DFT-PBEsol gives Sc₂AlN₃ (C2/m) (shear strain of +0.75% between the [010] and [100] directions) an E_strain of 0.259 meV per atom and a stress in shear of 1.078 GPa.
DFT-PBEsol gives NaLiTeO₄ (I-4) ([110] axis strained uniaxially by +1.6%) an E_strain of 0.276 meV per atom and a uniaxial stress (tension positive) of 0.342 GPa.
PET-OMat-S (machine-learned potential) predicts that Ba₂HfZrO₆ (P4/mmm) (biaxially strained by -0.8% in the (001) plane) has an E_strain of 2.055 meV per atom and a mean in-plane stress σ∥ (positive = tensile) of -2.787 GPa.
vdW-DF-cx gives ScInN2 (R3m) (+1.5% uniaxial strain along [0001], other dimensions held) an E_strain of 2.296 meV per atom and a uniaxial stress (tension positive) of 3.245 GPa.
PET-OMat-S (machine-learned potential) gives β-NaS (P63/mmc) (+1% biaxial strain in the (0001) plane) an E_strain of 0.986 meV per atom and a mean in-plane stress σ∥ (positive = tensile) of 0.684 GPa.
DFT-PBEsol predicts that MgZnO2 (I41/amd) (-1.6% uniaxial strain along [001]) has an E_strain of 1.523 meV per atom and a uniaxial stress (tension positive) of -3.133 GPa.
PET-OMat-S (machine-learned potential) predicts that BaHfBi2 (R-3m) (+1% biaxial strain in the (0001) plane) has an E_strain of 1.273 meV per atom and a mean in-plane stress σ∥ (positive = tensile) of 0.577 GPa.
CHGNet 0.3.0 (machine-learned potential) gives ordered Mg₀.₅Cd₀.₅S (R3m) (biaxially strained by +1.5% in the (0001) plane) an E_strain of 1.762 meV per atom and a mean in-plane stress σ∥ (positive = tensile) of 0.874 GPa.
PET-OMAD-S (machine-learned potential) gives Cu₂GaAlSe₄ (I-4) (shear strain of +5.4% between the [110] and [001] directions) an E_strain of 7.452 meV per atom and a stress in shear of 2.083 GPa.
r²SCAN+rVV10 gives GeBi₂SeTe₃ (R3m) (biaxially strained by +3.6% in the (11-20) plane) an E_strain of 14.28 meV per atom and a mean in-plane stress σ∥ (positive = tensile) of 1.840 GPa.
r²SCAN+D4 gives ordered InAs₀.₄Sb₀.₆ (R3m) (+1.5% biaxial strain in (11-20), no Poisson relaxation) an E_strain of 5.018 meV per atom and a mean in-plane stress σ∥ (positive = tensile) of 1.631 GPa.
DFT (r2SCAN) predicts that beta-Si₃N₄ (under uniaxial strain of -2.25% in the [11-20] direction, other dimensions fixed) has an E_strain of 7.276 meV per atom and a uniaxial stress (tension positive) of -10.01 GPa.
PET-MAD-S 1.6 (machine-learned potential) predicts that B1 HfN (under uniaxial strain of +2.4% in the [111] direction, other dimensions fixed) has an E_strain of 6.849 meV per atom and a uniaxial stress (tension positive) of 7.890 GPa.
DFT (r2SCAN) gives rutile SnO2 (P42/mnm) (+1.5% biaxial strain in the (100) plane) an E_strain of 4.630 meV per atom and a mean in-plane stress σ∥ (positive = tensile) of 4.208 GPa.
DFT-PBEsol gives normal spinel MgAl₂O₄ ([110] axis strained uniaxially by -1%) an E_strain of 0.794 meV per atom and a uniaxial stress (tension positive) of -2.687 GPa.
DFT (r2SCAN) gives In₅Al₂P₄As₃ (R3m) (biaxially strained by +0.8% in the (0001) plane) an E_strain of 1.454 meV per atom and a mean in-plane stress σ∥ (positive = tensile) of 1.138 GPa.
DFT (r2SCAN) predicts that zinc-blende CdS (under uniaxial strain of +1% in the [001] direction, other dimensions fixed) has an E_strain of 0.375 meV per atom and a uniaxial stress (tension positive) of 0.739 GPa.
EAM (force field) predicts that Pt₂Au₃ (R-3m) (biaxially strained by -1% in the (0001) plane) has an E_strain of 2.580 meV per atom and a mean in-plane stress σ∥ (positive = tensile) of -2.379 GPa.
DFT-PBEsol predicts that ZnMoN2 (P63/mmc) (-0.75% biaxial strain in the (10-10) plane) has an E_strain of 1.845 meV per atom and a mean in-plane stress σ∥ (positive = tensile) of -4.137 GPa.
r²SCAN+rVV10+SOC gives ZrPtS₃Te (P3m1) (biaxially strained by -0.5% in the (0001) plane) an E_strain of 0.615 meV per atom and a mean in-plane stress σ∥ (positive = tensile) of -0.807 GPa.
SevenNet-l3i5+D3(BJ) (machine-learned potential) predicts that Cu₂InAlSe₄ (I-4) (biaxially strained by +1.5% in the (001) plane) has an E_strain of 1.896 meV per atom and a mean in-plane stress σ∥ (positive = tensile) of 0.882 GPa.
MACE-MPA-0 (machine-learned potential) gives B₂AsN (P-4m2) (biaxially strained by +1.5% in the (001) plane) (remark: doubtful: it relaxed to a cell whose proportions differ from the given one's by over 8%) an E_strain of 3.330 meV per atom and a mean in-plane stress σ∥ (positive = tensile) of 3.714 GPa.
DFT (r2SCAN) gives Si3Ge2Sn (I-4m2) (-2.4% uniaxial strain along [001]) an E_strain of 4.370 meV per atom and a uniaxial stress (tension positive) of -2.421 GPa.
DFT (r2SCAN) gives wurtzite GaAs (P6₃mc) (shear strain of +6.75% between the [0001] and [11-20] directions) an E_strain of 12.38 meV per atom and a stress in shear of 2.568 GPa.